Crystal	Space group	System	Method	Remark	Result
Fe_Mo–V_S complex in free-standing monolayer 2H-MoS2	-	-	hybrid DFT (HSE06)	such sites, shapes and spins missed their lab check	Bader charge of the Fe atom in charge state -1 0.85 e; net spin magnetic moment (q = -2) 4 μB; nearest-neighbour Fe–S distance in charge state -2 2.30 Å; Bader charge of the Fe atom in charge state -2 1.08 e
beta-Ga2O3	C2/m	vacancy on O's site, threefold (two octahedral Ga neighbors) O site, neutral, 1e20 defects/cm³, axes b < c < a	r2SCAN + T-matrix and Boltzmann transport	this method missed its lab check; a lower structure may have been missed; this charge state may not be the stable one	κL along a at 300 K 11.5 W/(m·K); lattice contribution to the thermal conductivity along [010] at 300 K 18.2 W/(m·K); lattice contribution to the thermal conductivity normal to both the a and b axes at 300 K 15.1 W/(m·K)
gaseous OsI4	-	name: osmium tetraiodide	r2SCAN-D4//ωB97X-D3(BJ)	not checked against measurements; the ion may have a lower form	adiabatic IP 7.79 eV
the gas-phase dissociative ionization e⁻ + BBrI2 → BI2 + Br⁺ + 2 e⁻	-	-	CCSD(T)//ωB97X-D3(BJ)	not checked against measurements	thermochemical threshold at 0 K 15.76 eV
bare NiSi(010), in the setting Pnma, whose b is the shortest axis	-	reaction RuO4 → RuO3* + O*, 1.13 nm² cell	r2SCAN+rVV10	not checked against measurements; a structure isn't fully relaxed; other bonds change too; the slab has a lower form	E(adsorbed products) − E(separated reactants), with the surface annealed -9.37 eV
tetragonal polymorph of ZrO2 (P42/nmc) with titanium replacing 6.25% of the host cations	-	clamped to the polar phase's (001) plane at -1% biaxial strain, in its own lowest orientation, one quasi-random Zr30Ti2O64 cell	DFT (r2SCAN)	the same calculation in r2SCAN+rVV10 missed its lab check	⟨ε^S⟩, static relative permittivity 51.3; clamped static out-of-plane κ for a fourfold axis lying in the film plane 73.7; lowest eigenvalue of the clamped static dielectric tensor 18.4; intermediate principal static dielectric constant at constant strain 54.2; largest principal static dielectric constant at fixed strain 81.4
ZrSi2	Cmcm	interstitial F	PBEsol + defect scattering theory	not checked against measurements; a host atom left its site as it relaxed	Tr(Δρ0)/(3c) (c → 0) 26.3 μΩ cm per at.%
NMe3 adsorbed on amorphous SiO2 with 4.1 Si-CH3 per nm²	-	coverage 0.69 per nm², intact	HSE06-D3//r2SCAN+rVV10	not checked against measurements; one small patch, and a learned potential made the glass	adsorption energy E_ads (negative = exothermic) -0.56 eV
SiClCH2CHCH2* decomposition to CH2CHCH2* + SiCl* on an Si-terminated MnP-type RhSi(011) slab with axes labelled so that b < a < c	-	-	RPBE//rev-vdW-DF2	-	activation energy (Ea) relative to the adsorbed reactant state 0.38 eV
reaction MoCp2Cl2* + Al* → MoCp2Cl* + AlCl* on Mo(110)	-	-	harmonic transition-state theory on r2SCAN+rVV10//rev-vdW-DF2	the same calculation in rev-vdW-DF2 missed its lab check on barriers; further bonds break past the saddle	log10(kf/s⁻¹) at 200 °C, per site at unit coverages 11.3; log10(kf/s⁻¹) at 300 °C, per site at unit coverages 11.7; log10(kf/s⁻¹) at 400 °C, per site at unit coverages 12.0; log10 kb (s⁻¹ per site, unit coverages) at 300 °C -16.0
(100)-oriented Si0.5Ge0.5 in the 2×1 dimer reconstruction with one chemisorbed H at every dimer atom	-	surface Si atom (bonded to H, Si and Ge, and to C of the adsorbate; level with the adsorbate-free surface's top heavy atom) beside reacted AlEt3 (split into C4H10Al (on Ge) and C2H5 (on Si)), coverage 0.82 per nm²	HSE06 ΔSCF on r2SCAN+rVV10 geometries	its lab check passed, but had no case like this; one random arrangement of the alloy; other products may be lower	Si 2p3/2 core-level binding energy (CLBE, from the surface's pre-adsorption vacuum level, aligned to one measured peak) 104.50 eV; ΔBE(Si 2p3/2) vs. the substrate peak 0.50 eV
gas-phase reaction GeH3(OtBu) → GeH3 + OtBu	-	-	a collision-limit estimate on r2SCAN-D4//PBE0-D3(BJ)	not checked against measurements	upper bound on log10(k∞/s⁻¹) at 200 °C -18.8; upper bound on log10(k∞/s⁻¹) at 300 °C -12.3; upper bound on log10(k∞/s⁻¹) at 400 °C -7.8
non-crystalline Al2O3 carrying 7.2 fluorine atoms per nm² of surface	-	B atom (bonded to 3 F, and to O of the surface) of intact adsorbed BF3, coverage 0.90 per nm²	r2SCAN ΔSCF on r2SCAN+rVV10 geometries	not checked against measurements; one small patch, and a learned potential made the glass; the surface is metastable, as it has a lower form; a bond of the surface opens	B 1s XPS peak shift in binding energy, referenced to B with 3 bonded F neighbours in BF3 vapour -1.70 eV; B 1s CLS in the initial-state approximation, relative to B bonded to 3 F in an isolated BF3 molecule 0.36 eV; screening contribution to the B 1s binding energy shift with respect to B bound to 3 F atoms in gaseous BF3 -2.06 eV
octahedral-to-trigonal-bipyramidal coordination change from singlet [Ga(OH)2(H2O)4]⁺ to singlet [Ga(OH)2(H2O)3]⁺ in water	-	balanced by liquid water	PBE0-D3(BJ)/SMD//B3LYP-D4 with no outer waters	not checked against measurements	standard free energy change ΔG° at 25 °C -4.4 kJ mol⁻¹
non-crystalline InGaZnO4	-	Zn atom (neighbours O at 1.97, 1.99, 2.06 and 2.19 Å; H at 1.68 Å; nearest metal Zn at 2.75 Å; 1.68 Å from the defect) at interstitial H (charge -1; as H on metal; nearest metals Zn at 1.7 Å, Zn at 1.8 Å, In at 2.2 Å, Zn at 2.5 Å and In at 3.2 Å)	LAK ΔSCF on r2SCAN geometries	not checked against measurements; a learned potential made the glass; usually not the lowest form at this charge; without the cell's charged background, about 0.2 eV higher per unit of positive charge	Zn 2p binding energy relative to the average for zinc in the defect-free film 0.12 eV
clean Si(100)-p(2×2) surface with asymmetric dimers	-	Cl atom (in Cl3Si; bonded to Si; one of 3 alike) of reacted SiCl4 (split into Cl3Si (on Si) and Cl (on Si)), coverage 0.85 per nm²	r2SCAN+rVV10	other products may be lower	bond length d(Cl-Si) 2.04 Å; height h above the top non-H atom of the adsorbate-free slab 2.8 Å
gas-phase dissociative ionization e⁻ + EtC≡CEt → CH3CH2CCCH2⁺ + CH3 + 2 e⁻	-	parent molecule: 3-hexyne	B2GP-PLYP-D3(BJ)//ωB97X-D3(BJ)	this method's mean absolute error is over its lab check's limit	thermochemical threshold at 0 K 10.89 eV
gas-phase electron-impact dissociative ionization e + SnCl(NH2)2 → SnCl(NH2)⁺ + NH2 + 2e	-	-	PBE0-D3(BJ)//ωB97X-D3(BJ)	not checked against measurements	thermochemical threshold at 0 K 10.16 eV
wurtzite-structure GaN with 16.7% of its cation sites occupied by Lu	-	(0001) film at +2% biaxial strain, one quasi-random Ga40Lu8N48 cell, single domain	DFT-PBEsol	not checked against measurements	piezoelectric stress coefficient e33 1.69 C m⁻²; piezoelectric stress coefficient e31 -0.38 C m⁻²; piezoelectric stress coefficient e15 -0.18 C m⁻²; thin-film piezoelectric stress constant e31,f (clamped) -1.08 C m⁻²
loss of one H atom from adsorbed Ti(NH)F2 to the N/Ti-terminated TiN(100) surface, leaving TiNF2* and H*	-	-	harmonic transition-state theory on r2SCAN+rVV10//rev-vdW-DF2	the same calculation in rev-vdW-DF2 missed its lab check on barriers	log10(kf/s⁻¹) at 200 °C 0.5; log10(kf/s⁻¹) at 300 °C 2.5; log10(kf/s⁻¹) at 400 °C 3.9; log10 kb (s⁻¹ per site, unit coverages) at 300 °C 7.0
otherwise clean Si(001)-2×1, with one C atom as the first atom's partner in its dimer	-	reaction H* + H* → H2(g) (recombinative desorption) at neighbouring atoms of two dimers in one row (Si-H and Si-H), 2.36 nm² cell	HSE06-D3(BJ)//r2SCAN+rVV10	not checked against measurements	overall reaction energy, products separated 1.61 eV; surface reaction energy excluding product desorption 1.65 eV; energy of desorption of the gaseous product -0.04 eV
gas-phase ion-pair dissociation e⁻ + C2F2 → C2F⁺ + F⁻ + e⁻	-	parent molecule: difluoroacetylene	ωB97M-V//ωB97X-D3(BJ)	not checked against measurements	thermochemical threshold at 0 K 13.04 eV
pristine W(110)	-	surface W atom (bonded to 2 H and 10 W; level with the adsorbate-free surface's top heavy atom) beside reacted PH3 (split into HP (on W) and 2 × H (on W)), coverage 0.88 per nm²	r2SCAN on r2SCAN+rVV10 geometries	other products may be lower	atoms-in-molecules (AIM) charge on W in the ground state 0.24 e; final-state Bader charge of W, including the core-hole charge -0.34 e
splitting of a free BiF3 molecule into neutral BiF2 and F fragments	-	-	B2GP-PLYP-D3(BJ)//ωB97X-D3(BJ)	not checked against measurements	BDE at 0 K 4.38 eV
formation of cyclo[CH2CHCHCHCHCH]* and H* from 1,3-cyclohexadiene adsorbed on Ru(0001)	-	chd: 1,3-cyclohexadiene	rev-vdW-DF2	not checked against measurements	ΔE_rxn (species adsorbed separately) -0.78 eV
OH adsorbate on the clean (111) surface of platinum	-	coverage 0.94 per nm², intact	r2SCAN+rVV10	the program warned about an electronic state	shortest bond length between an O atom of the adsorbate and an Pt atom of the surface 2.13 Å; largest O-H bond length change upon adsorption -0.003 Å
a-Si2N2O with mixed termination (1.7 NH2 + 3.4 OH + 3.4 NH per nm²)	-	reaction NH2* + aniline → NHPh* + NH3, 1.18 nm² cell, gas at 10 Pa	transition-state theory on r2SCAN+rVV10	not checked against measurements; its edge-sharing tetrahedra may be unusually reactive; one patch of a glass that a learned potential made; the slab has a lower form	Ea for desorption of the gaseous product (Arrhenius, 250 °C) 0.29 eV; log10 of the frequency factor for desorption of the gaseous product in s⁻¹ at 250 °C 14.9; log10 k in s⁻¹ for the product desorption step at 250 °C 12.1
Hf–NH2 bond cleavage in adsorbed Hf(NH2), giving Hf* + NH2*, on Hf/N-terminated HfN(100)	-	-	RPBE//rev-vdW-DF2	this method puts whole depositions too far uphill; the program warned about an electronic state	ΔE_rxn (species adsorbed separately) 1.02 eV
gaseous GaHCl2	-	-	PBE0-D3(BJ)	-	permanent dipole moment 1.77 D; HOMO level -9.17 eV; calculated E_gap (HOMO-LUMO) 7.42 eV; ZPVE 24.7 kJ mol⁻¹; S°_298 300 J/(mol K); harmonic wavenumber of the strongest infrared band 440 cm^-1
bond scission of adsorbed Ta(CH3)4Cl that gives Ta(CH3)3Cl* and CH3* on the Al-terminated (110) surface of Al3Ta	-	-	optB88-vdW//rev-vdW-DF2	this method puts whole depositions too far uphill	ΔE_rxn (species adsorbed separately) -0.85 eV
EtCOOH adsorbed on bare Co(0001)	-	coverage 1.19 per nm², intact	vdW-DF2	the same calculation in r2SCAN+rVV10 missed its lab check	adsorption energy E_ads (negative = exothermic) -0.53 eV
pristine Cu(111)	-	Si atom (bonded to 4 H, and to 2 Cu of the surface) of intact adsorbed SiH4, coverage 1.14 per nm²	RPBE ΔSCF on r2SCAN+rVV10 geometries	its lab check passed, but had no case like this	binding energy of the Si 2p3/2 photoemission line (zero at the Fermi level, calibrated using one measured line) 100.13 eV